When the GaN (0001) face bearing H$_2$O on one in four first-layer Ga atoms and OH on all the others, once it has adsorbed 7.6 HF/nm² (1.05 nm² slab cell) is calculated with RPBE//r2SCAN+rVV10 (remark: a rebuilt layer, which a real surface needn't reach; the polar slab has an unscreened field; the starting surface has a lower form), the modification-induced vacuum level shift, measured against the potential deep inside the slab is 0.69 eV.
We ran LDA on PBEsol geometries on Mg randomly substituted for Al in cubic Al (Fm$\bar{3}$m, cubic) (25.0 for every 100 atomic sites of the perfect crystal) and found that its N(E$_F$) is 0.41 states/(eV atom).
We ran r2SCAN+rVV10//rev-vdW-DF2 on CH$_3$CH$_2$I(ads) → C$_2$H$_5$(ads) + I(ads) on Ru(0001) with 1.3 nm⁻² of preadsorbed hexafluoroacetylacetonate (1.59 nm² cell, hfac: hexafluoroacetylacetonate) (remark: the same calculation in rev-vdW-DF2 missed its lab check on clean surfaces' barriers; any barrier to entering the layer is left out; further bonds break past the saddle) and found that its energy of the activated complex relative to the reactant in the gas phase is -1.60 eV.
We ran HSE on Se on the S site (Se$_{S}$) in cubic CdS (F$\bar{4}$3m, cubic) and found that its stable dopant charge state q (the only one) is 0.00 e.
When the N–Sr complex (N$_{O}$–Sr$_{Hf}$) in orthorhombic HfO$_2$ (Pca2$_1$, orthorhombic) (global-minimum configuration found for each charge state) is calculated with DD-r2SCAN (remark: not checked against measurements), the acceptor ionization energy (0/-1) is 2.63 eV, the pressure coefficient of the energy separation from the VBM up to the (0/-1) level is -14 meV/GPa and the rate of change with pressure of E$_C$ − E$_T$ for the (0/-1) level is 26 meV/GPa.
We ran RPBE on r2SCAN geometries on Ni impurity in tetragonal Nb$_4$N$_3$ (I4/mmm, tetragonal) (rich limits from the elemental reference phases or the onset of spontaneous vacancy formation, neglecting secondary compound phases) (remark: not checked against measurements; this route is in doubt) and found that its activation energy for interstitial diffusion at equilibrium under Nb-rich conditions, referenced to the most stable site is 3.38 eV and its activation energy for interstitial diffusion at equilibrium under N-rich conditions, referenced to the most stable site is 4.49 eV.
We ran ωB97X-D3(BJ) on Co(CH$_2$CHCH$_2$)(CO)$_3$ + H$_2$O$_2$ → Co(OOH)(CO)$_3$ + CH$_3$CHCH$_2$ (gas-phase protonolysis) and found that its length of the first reactant's cobalt–carbon bond undergoing reaction is 1.99 angstrom, its Mayer bond order of the first reactant's reacting cobalt–carbon bond is 1.93, its first reactant's Hirshfeld charge on cobalt is -0.02 e, its R_H–O (reacting bond in reactant 2) is 0.97 angstrom and its second-reactant Mayer bond order for the H–O bond that undergoes reaction is 0.98.
We ran RPBE//r2SCAN+rVV10 on the reaction AlH* + F* + H2(g) → AlH2* + HF(g) at a top Al atom (originally bonded to 6 F) on α-AlF$_3$(01$\bar{1}$2) at its sixfold-coordinated site (1.92 nm² slab cell) (remark: not checked against measurements) and found that its reaction energy of the ligand's uptake is 1.84 eV.
When interstitial O near the Si(001)/SiO$_2$ interface (7.0 Å into the Si from interface 1, bonded to 2 Si at charge 0) is calculated with HSE (remark: one site in one model; shallow levels aren't counted), the defect charge stable across the Si bandgap is 0.00 e.
We ran binary-encounter-Bethe (BEB) theory on G0W0 levels//ωB97X-D3(BJ) on gaseous SiF3(OEt) (name: ethoxytrifluorosilane) (remark: this method missed its lab check) and found that its total electron ionization (EI) cross-section maximum is 12.3 Å².
We ran ωB97M-V/SMD//B3LYP-D4 on the aqueous oxidation of the Si-Si bond of Si(OH)-Si at a corner of a ten-atom cage cut from silicon and capped with H, as on a (111) face (a cluster model of silicon) by H2SO5 (3 additional explicit water molecules, 1 M preassociated etchant, stepwise oxidation) (remark: this method missed its lab check) and found that its ΔG‡ at 25 °C (maximum rise in G from the reactants or any prior minimum) is 95.7 kJ mol⁻¹ and its log10 of the Eyring rate constant per bond (s⁻¹) at 25 °C and 1 M preassociated etchant is -4.0.
When monoclinic HfO$_2$ (P21/c) alloyed with Ca and Nb at 6.25% and 12.5% of the metal sites, respectively (stress-free, Hf$_{26}$Nb$_4$Ca$_2$O$_{64}$ SQS supercell, one configuration) is calculated with r2SCAN+rVV10 (remark: not checked against measurements), the mean high-frequency relative permittivity is 4.74.
When Cu replacing Si at the (103)[010] STGB in C11b MoSi$_2$ (1 solute atom per 0.99 nm²) is calculated with GGA-PBEsol (remark: not checked against measurements), the Rice-Wang strengthening energy per solute atom (positive = strengthening, negative = embrittling), solute in its most stable site on either fracture surface is 0.92 eV.
When W5Si3 (I4/mcm) (W5Si3-type structure, in tension along [001], other stresses relaxed) is calculated with RPBE (remark: the same calculation in r2SCAN missed its lab check; in r2SCAN an instability sets in before the peak), the ideal strength in tension (first peak of the true stress vs. strain curve) is 29.7 GPa.
When gaseous ZnCl2(NH3) (name: amminedichlorozinc) is calculated with binary-encounter-Bethe (BEB) theory on G0W0 levels//ωB97X-D3(BJ) (remark: not checked against measurements), the electron collisional ionisation rate coefficient in a Maxwellian plasma with kT_e = 2 eV is 3.1e-16 m³/s, the electron collisional ionisation rate coefficient in a Maxwellian plasma with kT_e = 3 eV is 2.7e-15 m³/s, the electron collisional ionisation rate coefficient in a Maxwellian plasma with kT_e = 5 eV is 1.8e-14 m³/s and the electron collisional ionisation rate coefficient in a Maxwellian plasma with kT_e = 10 eV is 9e-14 m³/s.
When Co on the Si site (Co$_{Si}$) in orthorhombic Si$_2$N$_2$O (Cmc2$_1$, orthorhombic) (charge +1, spin 3, about C1 symmetry, nucleus: Co with 1 O at 1.74 Å and 3 N at 1.80 to 1.91 Å, part of the defect and with the most spin) is calculated with r2SCAN on HSE06 geometries (remark: transition-metal guests' couplings missed their lab check; the orbital term is left out, and may be large; in a test radical the isotropic part was over 25% off the all-electron value), the ⁵⁹Co isotropic hyperfine parameter a is -88.5 MHz and the ⁵⁹Co dipolar hyperfine term A$_{dip}$ (A$_∥$ = A$_{iso}$ + 2A_dip) is 8.53 MHz.
We ran rev-vdW-DF2 on SiH$_3$ adsorbed on Si-terminated MnP-type RhSi(011) (axes b < a < c) precovered with 8.8 Cl per nm² (slab cell with a surface area of 1.58 nm²) and found that its nearest-neighbour Si_ads–Rh_surf distance is 2.37 angstrom, its nearest-neighbour H_ads–Rh_surf distance is 1.69 angstrom and its d$_{max}$(Si-H) within the adsorbate is 1.73 angstrom.
We ran r2SCAN molecular dynamics on the recoil ejection of H from the surface of Si(111), with one H on each top Si atom, then modified (added HF: 3.5 per nm²) (kick along the outward normal to the H atom, which has 1 H-Si bond to the surface and is outermost, 1.15 nm² cell at 0 K, one trajectory after a recoil of 4.511 eV) and found that its H restoring force (t = 1.87 fs) is 2.20 eV/Å, its H restoring force (t = 4.01 fs) is 2.77 eV/Å, its H restoring force (t = 6.72 fs) is 1.88 eV/Å, its H restoring force (t = 10.25 fs) is 0.89 eV/Å and its H restoring force (t = 16.19 fs) is 0.35 eV/Å.
We ran r2SCAN+rVV10//rev-vdW-DF2 on AlI* on Al/Cu-terminated θ-CuAl$_2$(101) (remark: the same calculation in rev-vdW-DF2 missed its lab check on binding energies) and found that its Gibbs free energy change on adsorption (harmonic) at 200 °C and 10 Pa is -1.28 eV, its Gibbs free energy change on adsorption (harmonic) at 300 °C and 10 Pa is -1.04 eV and its Gibbs free energy change on adsorption (harmonic) at 400 °C and 10 Pa is -0.79 eV.
We ran HSE06 on r2SCAN geometries on an O atom (bonded to 2 In and 2 Zn at 2.04 to 2.13 Å) in In-Zn-O in the amorphous phase (In:Zn at. ratio 1:2) (quenched sample no. 6, free of defects) (remark: such values missed their lab check; a learned potential made the glass; the sign means little, as η is near 1) and found that its ¹⁷O quadrupolar coupling constant C_Q is -2.24 MHz.
When the uncharged aqueous species [Ga(C$_{10}$H$_{13}$N$_2$O$_8$)(H$_2$O)] (octahedral, singlet, ligand bound by 2 amine N and 3 carboxyl O, protonated at carboxyl O; ligand, in any protonation state: ethylenediaminetetraacetate) is calculated with B3LYP-D4/C-PCM with no outer waters, the internuclear distance between the most positively charged H and the O bonded to it is 0.972 angstrom, the ZPVE is 729.6 kJ mol⁻¹ and the Ga coordination number is 6.
When the C–Si complex (C$_{O}$–Si$_{Al}$) in alpha-Al$_2$O$_3$ (charge +1, spin 1, about C1 symmetry, nucleus: Al with 5 O at 1.84 to 1.98 Å and 1 C at 2.00 Å, 2.0 Å from the atom with the most spin) is calculated with DD-PBE0 on HSE06 geometries, the ²⁷Al nuclear quadrupole coupling constant (NQCC) is -4.91 MHz and the Voronoi atomic spin population ρ is 0.048 electrons.
We ran r2SCAN+rVV10 + harmonic transition-state theory on rescaled r2SCAN geometries and vibrations on F diffusing interstitially in hexagonal TiB$_2$ (P6/mmm, hexagonal) (along the fastest axis, parallel to the (001) plane, HF and H$_2$ partial pressures of 1 bar each, dilute-solution approximation, compound formation neglected) (remark: not checked against measurements) and found that its base-10 logarithm of the permeability in atoms per meter per second at 100 °C is -85.4, its base-10 logarithm of the permeability in atoms per meter per second at 400 °C is -39.5 and its base-10 logarithm of the permeability in atoms per meter per second at 800 °C is -18.1.
We ran ωB97M-V//ωB97X-D3(BJ) (ωB97X-V for some structures) on the reactant-side complex (gas-phase ligand exchange, Mo(C$_2$H$_5$)Cl$_3$ + Zn(C$_2$H$_5$)$_2$ → Mo(C$_2$H$_5$)$_2$Cl$_2$ + Zn(C$_2$H$_5$)Cl) (triplet state) (remark: not checked against measurements) and found that its enthalpy minus the summed enthalpies of the isolated reactants, all at 298 K is -33.8 kJ mol⁻¹.
We ran harmonic transition-state theory on rev-vdW-DF2 on the surface reaction Si$_3$H$_8$(ad) → SiH$_3$SiH$_2$(ad) + SiH$_3$(ad) on Si-terminated NiSi$_2$(111) after deposition of 15.6 Si atoms/nm² (slab cell with a surface area of 1.15 nm²) (remark: this method missed its lab check on clean surfaces' barriers) and found that its log10 k$_{fwd}$ (s⁻¹) at 200 °C is 1.2, its log10 k$_{fwd}$ (s⁻¹) at 300 °C is 3.1, its log10 k$_{fwd}$ (s⁻¹) at 400 °C is 4.4 and its log₁₀ of the surface reaction probability per collision from the gas phase at 300 °C is -9.7.
We ran ωB97M-V/SMD//B3LYP-D4 on the aqueous cleavage of the Si-N bond of Si(CH3)3-NHSiH3 (a cluster model of SiCN) by H2PO4⁻ (3 further explicit waters, etchant at 1 mol/L, direct path with no adduct) (remark: this method missed its lab check) and found that its Gibbs free energy of the reactant complex relative to the separated reactants at 25 °C is 18.7 kJ mol⁻¹, its activation free energy with respect to the isolated reactants at 25 °C (Si–O formation with Si–N scission) is 84.7 kJ mol⁻¹ and its free energy of the product complex with respect to the isolated reactants at 25 °C is -27.8 kJ mol⁻¹.
When BaTiO$_3$ in its perovskite form ((111) layer biaxially strained by -2%, R3m space group, pseudocubic axes a, b, c sorted from shortest to longest) is calculated with GGA-PBEsol (remark: the same calculation in r2SCAN+rVV10 missed its lab check; the cell is polar, so this may be a frozen ferroelectric's response; r2SCAN+rVV10 missed a lab check of how strain shifts anatase's soft mode), the soft-mode fraction of the ionic dielectric constant along a is 0.64 and the ratio of the soft-mode dielectric strength to the ionic permittivity along b is 0.64.
We ran HSE on HfO$_2$ (polar orthorhombic, No. 29) doped with Ba and Mo on 3.12% and 3.12% of the cation sites respectively (stress-free, Hf$_{30}$BaMoO$_{64}$ SQS supercell, one configuration) (remark: not checked against measurements; uncertain, as one strain is very soft) and found that its B$_{VRH}$ is 109 GPa and its Hill average of the shear modulus, μ$_H$ is 88 GPa.
When interstitial I (I$_{i}$) in cubic Pd (Fm$\bar{3}$m, cubic) (in 1 bar HI + 1 bar H$_2$, provided no compound precipitates) is calculated with r2SCAN+rVV10 on rescaled r2SCAN geometries (remark: not checked against measurements; run without spin, though r2SCAN would give the crystal moments; the small cell strains the interstitial, raising its energy), the log10 of the iodine solubility (atoms per host atom) at 100 °C is -62.1, the log10 of the iodine solubility (atoms per host atom) at 400 °C is -36.5 and the log10 of the iodine solubility (atoms per host atom) at 800 °C is -24.5.
When Mg on Zr's site next to Y on Zr's site in monoclinic ZrO2 (P21/c) (charge -1, atom: O with 1 O at 1.49 Å, 1 Mg at 2.07 Å, 1 Zr at 2.23 Å and 1 Y at 2.86 Å, 2.1 Å from the defect) is calculated with r2SCAN ΔSCF (remark: such values missed their lab check), the O 1s core-level shift relative to the same site in the perfect crystal is 2.10 eV, the O 1s core-level shift with respect to the site-averaged pristine bulk value is 1.87 eV, the initial-state O 1s binding-energy shift with respect to the corresponding site in the pristine crystal is 1.81 eV and the final-state relaxation contribution to the O 1s BE shift from the perfect-lattice value at the same site is 0.29 eV.
When the elementary step Mo((CH$_3$)$_3$CN)2(N(CH$_3$)$_2$)2(ads) → Mo(CH$_3$C(CH$_2$)(CH$_3$)N)((CH$_3$)$_3$CN)(N(CH$_3$)$_2$)2(ads) + H(ads) on CH$_3$-precovered Mo(321) (5.4 CH$_3$ nm⁻²) (slab cell with a surface area of 1.67 nm²) is calculated with harmonic transition-state theory on rev-vdW-DF2 (remark: this method missed its lab check on clean surfaces' barriers; the layer rearranges into a higher form than its reference, and a lower one may exist; the search may have missed a lower arrangement of the layer; may be too fast, as any rise to the separated fragments isn't counted), the log10(reaction probability per collision from the gas) at 300 °C, site blocking by the layer ignored is -1.1.
When interstitial oxygen in amorphous indium gallium zinc oxide (In:Ga:Zn = 4:2:3) (total charge -1, r(O–Zn) = 1.94 Å, r(O–In) = 2.19 Å and 2.32 Å) is calculated with r²SCAN (remark: a learned potential made the glass; a lower form of another sort isn't counted; the holes would rather be in the valence band), the Bader charge on that O atom is -0.92 e.